DFT results

polar orthorhombic (Pca21) Hf0.5Zr0.5O2 with La on 3.12% of the cation sites and F on 1.56% of the anion sites, stress-free, one quasi-random Zr16Hf15LaO63F cell by PBEsol (remark: not checked against measurements) => lattice constant a 5.259 Å, lattice constant b 5.057 Å, lattice constant c 5.081 Å
gas-phase dissociative ionization e⁻ + CuEt → Cu + C2H5⁺ + 2 e⁻ by r2SCAN-D4//ωB97X-D3(BJ) (remark: not checked against measurements) => thermochemical threshold energy at 0 K 10.50 eV
one added water molecule (whole or as two hydroxyls) in amorphous In-Zn oxide (In:Zn = 5:1), mean over sites beside voids, Fermi level at the conduction band minimum, against water vapour by r2SCAN (remark: a learned potential made the glass; not checked against measurements, and a related check on crystals missed; without dispersion) => formation energy (charge 0, as two hydroxyls) -1.43 eV, formation energy (charge 0, as a whole molecule) -0.76 eV
amorphous AlF3, reaction Al* + 3 F* + 2 SiBr4(g) → Al vacancy + AlFBr2(g) + 2 SiFBr3(g) at a top Al atom (originally bonded to 5 F), 1.39 nm² cell by RPBE//r2SCAN+rVV10 (remark: r2SCAN+rVV10 missed its lab check on which materials etch; one site of one small amorphous model) => overall reaction energy per atom removed 1.90 eV
amorphous HfO2 surface bearing 6.7 OH groups per nm², (cyclopentadienyl)tris(dimethylamido)hafnium adsorbed on a full inhibitor layer of pivalic acid (bound by tBuCOOH + OH* → C5H9O2* + H2O; 3.3 per nm²), less one molecule per cell,, 1.19 nm² surface unit cell, gas-phase pressure of 10 Pa by transition-state theory on r2SCAN+rVV10 (remark: not checked against measurements; one patch of a glass that a learned potential made; with estimated vibrations) => log10 of the equilibrium fractional coverage by the intact molecule, ignoring reactions (250 °C) -5.7
gaseous CrO2Me2, name: dimethyldioxochromium by CCSD(T)//ωB97X-D3(BJ) (remark: not checked against measurements; spin-contaminated; an electronic state is unsure) => vertical ionization energy 11.35 eV
wurtzite GaN, (V_Ga + H_i) complex, net spin moment: 2 μB for charge 0, 1 μB for charge -1 by DD-r2SCAN (remark: the spin is unsure; from an extrapolated curve; such barriers missed their lab check, and real ones can be far lower) => classical capture barrier from the configuration-coordinate curves (electron capture at charge 0) 0.92 eV
aqueous ligand exchange reaction [MoO4]²⁻ + C2H5NO2 → [MoO3(C2H3NO2)]²⁻ + H2O, ligand, in any protonation state: acetohydroxamate by r2SCAN-D4/SMD//B3LYP-D4 with no outer waters (remark: not checked against measurements, and ωB97M-V/SMD's mean absolute error on binding constants is 8.1 log units) => log10 of the equilibrium constant at 25 °C 1.1
Pb2ZrTiO6 (space group R3m, no. 160), Mo_i by r2SCAN with HSE06 band edges (remark: a lower state may be missing; less sure for a partly filled d or f shell; an unsure finite-size correction; a charge may not be stable; the host's gap is unsure) => transition level above valence band (+6/+5) 1.72 eV, transition level below conduction band (+6/+5) 2.16 eV
wet-etch step in which aqueous F⁻ breaks the Hf-O bond of the HfO2 cluster model Hf(OH)3-OHf(OH)3, 1 further explicit water, etchant at 1 mol/L, a path on which the metal first binds the new group by ωB97M-V/C-PCM//B3LYP-D4 (remark: this method missed its lab check; includes the metal's uptake of water; the metal may hold too few waters; with so few waters the separated reactants lie too high, so the etchant seems too reactive; forms with a further bridge, which can be much lower, were left out) => Gibbs energy of the reactant complex relative to the separated reactants (25 °C) -55.5 kJ/mol, Gibbs energy of the first transition state relative to the separated reactants (Hf-F forms, 25 °C) -65.1 kJ/mol, Gibbs energy of the first intermediate relative to the separated reactants (with the bond whole and a new group other than water on the metal, 25 °C) -148.8 kJ/mol, Gibbs energy of the second transition state relative to the separated reactants (H transfer, 25 °C) -87.1 kJ/mol, Gibbs energy of the second intermediate relative to the separated reactants (with the bond whole and a new group other than water on the metal, 25 °C) -141.6 kJ/mol, Gibbs energy of the third transition state relative to the separated reactants (Hf-O breaks, 25 °C) -71.4 kJ/mol
α-quartz SiO2(0001) with 9.7 geminal silanols per nm², etch step (*O)SiF3 + NH3(g) → *OH + SiF3(NH2)(g) (NH3 breaking the last Si-O back bond; once the site has reacted with 1 HF), 1.44 nm² cell by transition-state theory on HSE06-D3(BJ)//r2SCAN+rVV10 (remark: r2SCAN+rVV10 missed its lab check on barriers; a higher saddle may lie on the way; the products lie above the transition state) => log10 of the rate of crossing the barrier in s⁻¹ (from the gas at 1 Torr, per free site, 250 °C) -4.2, log10 of the rate of crossing the barrier in s⁻¹ (from the gas at 1 Torr, per free site, 600 °C) -1.6, log10 of the rate constant of crossing the barrier in s⁻¹ (from the adsorbed state, 25 °C) -10.3, log10 of the rate constant of crossing the barrier in s⁻¹ (from the adsorbed state, 250 °C) -0.7, log10 of the rate constant of crossing the barrier in s⁻¹ (from the adsorbed state, 600 °C) 4.4
paratellurite (TeO2), Ta_Te by r2SCAN with HSE06 band edges (remark: this method missed its lab check) => highest stable charge 1 e, lowest stable charge -1 e
HfO2 (polar orthorhombic Pca2₁) doped with Y on 6.25% of the cation sublattice and charge-balanced by vacancies on 1.56% of O sites, single-domain (001) epitaxial film at -1% in-plane biaxial strain, single Hf30Y2O63 SQS, 1 ∥ long axis, 3 ∥ polarization defined relative to the fluorite phase by LDA (remark: not checked against measurements) => piezoelectric constant d33,f of a clamped film (along its normal) -2.87 pm/V
amorphous Si4O5N2, one CO2 molecule by transition-state theory on r2SCAN on r2SCAN+rVV10 geometries (remark: not checked against measurements; a learned potential made the glass; for the intact gas, which may also react with the glass; uncertain by an order of magnitude or more; a real film may be far more permeable) => log10 of the permeability in mol/(m s Pa) (dilute gas, 25 °C, median over 5 cells) -47.2, log10 of the permeability in mol/(m s Pa) (dilute gas, 200 °C, median over 5 cells) -35.6, log10 of the permeability in mol/(m s Pa) (dilute gas, 400 °C, median over 5 cells) -29.6, log10 of the permeability in mol/(m s Pa) (dilute gas, 900 °C, median over 5 cells) -23.5
WC (space group P-6m2, no. 187), free-standing [2-1-10] nanowire (d = 0.43 nm), 4 atoms/cell, cell formula W2C2 by r2SCAN (remark: this method missed its lab check on elements' work functions; partly reconstructed from the ideal cut) => work function 4.47 eV
HfO2:Ce (Pca2₁, Ce on 6.25% of cation sites), (111) film, +3% biaxial strain, Hf30Ce2O64 SQS cell, homogeneous polarization switching via Pbcm with O crossing the cation planes by r2SCAN+rVV10 (remark: not checked against measurements) => switching barrier 183.3 meV per formula unit, energy of the reversed state relative to the start, with the dopants left in place -9.5 meV per formula unit, spontaneous polarization (half the charge switched along c) 76.3 μC/cm², spontaneous polarization (normal to the film) 43.0 μC/cm²
Al(N(CH3)2)2(EtCp) adsorbed on Al-terminated RuAl(100) by RPBE//rev-vdW-DF2 (remark: the same calculation in rev-vdW-DF2 missed its lab check) => adsorption energy (negative if bound) -0.96 eV, formation energy (against Al(s), CH4(g), NH3(g) and H2(g)) 11.52 eV
the gas-phase reaction In(MeCp)3 → In(MeCp)2 + MeCp by r2SCAN-D4//PBE0-D3(BJ) (remark: not checked against measurements; a species has a lower, rearranged form) => bond dissociation enthalpy at 298 K 178.8 kJ/mol
cation–anion codoped Pca2₁ HfO2 (Y on 6.25% of cation sites, F on 3.12% of anion sites), all stresses relaxed to zero, one SQS model Hf30Y2O62F2, homogeneous (not domain-wall) switching with polar and spacer layers swapped by PBEsol (remark: the same calculation in r2SCAN+rVV10 missed its lab check; another path to the same state is lower; real films switch at far lower fields) => intrinsic coercive field from the path's steepest slope (forward) 16.8 MV/cm, intrinsic coercive field from the path's steepest slope (backward) 11.6 MV/cm
clean NiSi(010) slab (Miller indices referred to the Pnma cell with b shortest), C atom (in C5H5; bonded to H and 2 C, and to Ni of the surface; one of 4 alike) of reacted MgCp2 (split into C5H5Mg (on Ni) and C5H5 (on Ni and Si)), coverage = 0.89/nm2 by r2SCAN on r2SCAN+rVV10 geometries (remark: the thin slab distorts; the surface is metastable, as it has a lower form; other products may be lower) => Bader charge of C (ground state) -0.07 e, Bader charge of C (with the core hole, counting its charge) -1.24 e, adsorbate's gain of Bader electrons with the core hole (which overstates the charge transfer) 0.74, range of the initial-state C 1s shifts over the like atoms (highest less lowest) 0.20 eV
surface reaction CH3C(CH)O* → CH3C(C)O* + H* on the Si-terminated MnP-type RhSi(011) surface (axes b < a < c) by RPBE//rev-vdW-DF2 => activation barrier from the adsorbed reactant 1.51 eV
a shorted capacitor of tetragonal (P4mm) PbTiO3 (001) between Pt(001) electrodes, 17 cation planes thick, ending in TiO2, fcc Pt strained to fit the film, abrupt single-domain model, with Sn in place of all the outermost cations at its top interface, polarized away from the top interface by r2SCAN+rVV10 (remark: not checked against measurements) => shift of the top interface's electron barrier from the stoichiometric interface's -0.11 eV
near-interfacial V_O in an amorphous HfO2/SiO2 bilayer, both layers amorphous, 2.0 Å into the amorphous HfO2 from interface 1, total charge +1, reaction: H in the O vacancy → the vacancy + H on a nearby anion by r2SCAN (remark: one path at one site in one model; not checked against measurements) => forward barrier 2.89 eV
wurtzite-structure GaN containing 8.33 at.% lithium and 8.33 at.% phosphorus relative to total cations, no applied stress, one SQS realization with cell contents Ga40Li4P4N48 by r2SCAN+rVV10 => mean Born effective charge of N (perpendicular to c) -2.61 e, mean Born effective charge of N (along c) -2.69 e
clean Ru(0001) surface, tetrakis(ethylmethylamido)hafnium adsorbed on a full inhibitor layer of pyridine (bound by pyridine → pyridine*; 2.5 per nm²), in-plane cell area 1.57 nm² by transition-state theory on optB88-vdW//r2SCAN+rVV10 (remark: not checked against measurements; the inhibitors move aside, over an unknown barrier; with estimated vibrations) => log10 of the rate constant of molecular desorption in s⁻¹ (150 °C) 12.9
amorphous In-Ga-Zn oxide (In:Ga:Zn = 2:1:1), O atom (of a hydroxyl; neighbours Ga at 1.87 Å (which has 4 O), Ga at 1.94 Å (6 O); H at 1.007 Å; 1.01 Å from the defect) at interstitial H (charge +1; as a hydroxyl; nearest metals Ga at 2.3 Å, In at 2.4 Å, Ga at 2.5 Å, Ga at 2.8 Å and In at 3.0 Å) by HSE06 on r2SCAN geometries (remark: such values missed their lab check; a learned potential made the glass) => quadrupole coupling C_Q of ¹⁷O 6.11 MHz, field-gradient asymmetry η 0.36
(2×1)-reconstructed Si(100) surface with each dimer atom capped by one H, C atom (in C5H6F3O2; bonded to 3 F and C) of reacted trifluoroacetylacetone (enol) (turned into C5H6F3O2 (with H from the slab, on Si)), coverage = 0.85/nm2 by r2SCAN on r2SCAN+rVV10 geometries (remark: other products may be lower) => Bader charge of C (ground state) 1.82 e, Bader charge of C (with the core hole, counting its charge) 0.89 e, adsorbate's gain of Bader electrons with the core hole (which overstates the charge transfer) 0.11
gas-phase reaction BiH2Cl → BiH + HCl by CCSD(T)//PBE0-D3(BJ) (remark: not checked against measurements; spin-orbit coupling is treated only roughly) => reaction enthalpy at 298 K 65.0 kJ/mol
gas-phase dissociative ionization e⁻ + NHMe → CH3⁺ + NH + 2 e⁻, parent molecule: methylaminyl radical by CCSD(T)//ωB97X-D3(BJ) (remark: not checked against measurements) => thermochemical threshold energy at 0 K 13.06 eV
Cu (space group Fm-3m, no. 225), F_Cu–S_Cu defect pair, supercell size: 108 sites by RPBE on rescaled r2SCAN geometries (remark: not checked against measurements; the two sharing one site, which wasn't tried, may be lower; only an order of magnitude, with no vibrational entropy) => log10 of the equilibrium pairing constant (the pairs' concentration over the product of the lone atoms', all per host atom, in dilute solution at 100 °C) 5.2, log10 of the equilibrium pairing constant (the pairs' concentration over the product of the lone atoms', all per host atom, in dilute solution at 400 °C) 2.9
conversion of adsorbed N2H4 to 2 NH2 adsorbates on acac/Rh(111) at a surface ligand density of 1.3 nm⁻², 1.57 nm² cell, acac: acetylacetonate by r2SCAN+rVV10//rev-vdW-DF2 (remark: the same calculation in rev-vdW-DF2 missed its lab check on clean surfaces' barriers; any barrier to entering the layer is left out; the slab's lower magnetic state isn't used) => energy of the transition state relative to the gas-phase reactant -1.41 eV
zinc blende GaAs (space group F-43m, no. 216), Ni_i, charge q = 0, n_def = 1×10²⁰ cm⁻³ by PBEsol (partly with r2SCAN force constants) + T-matrix and Boltzmann transport (remark: the same calculation in r2SCAN missed its lab check; rough, as an atom is too loosely held to be harmonic) => reduction of the lattice thermal conductivity at 300 K 38 %, added thermal resistivity at 300 K 17 m K/kW